Within ωB97M-V//PBE0-D3(BJ), the gas-phase reaction Cr(dmap)3 → Cr(dmap)2 + dmap (dmap: 1-dimethylamino-2-propoxo) (remark: not checked against measurements) is found to have a bond strength as the dissociation enthalpy at T = 298 K of 288.9 kJ/mol, a ΔG (298 K, 1 bar) of 214 kJ/mol, a ΔG (500 K, 1 bar) of 164 kJ/mol and a ΔG (700 K, 1 bar) of 114 kJ/mol.

Within LAK on r2SCAN geometries, an O atom (bonded to 3 In and 1 Zn at 2.01 to 2.15 Å) in a-InGaZnO (In:Ga:Zn = 3:1:1) (quenched sample no. 4, free of defects) (remark: such values missed their lab check; a learned potential made the glass) is found to have a ¹⁷O quadrupolar coupling constant C_Q of -1.31 MHz.

monoclinic Ga2O3 (C2/m) (prototype: β-Ga2O3, cell: b < c < a, beta = 104°, compression ∥ [100], other σij = 0) was studied in r²SCAN, where its Ga-O bond length (most elongated or least shortened bond) under a compressive strain of 8.8% equals 2.012 Å, its Ga-O bond length (most elongated or least shortened bond) under a compressive strain of 10% equals 2.032 Å and its Ga-O bond length (most elongated or least shortened bond) under a compressive strain of 12% equals 2.072 Å.

Pca2₁ ZrO2 with 6.25% Ti on the cation sites (coherent with the (001) plane of the polar phase at -1% biaxial strain, in its own most stable orientation, one SQS supercell (Zr30Ti2O64)) was studied in r2SCAN+rVV10, where its average AIM (Bader) charge of Ti equals 2.36 e, its average AIM (Bader) charge of Zr equals 2.69 e and its average AIM (Bader) charge of O equals -1.33 e.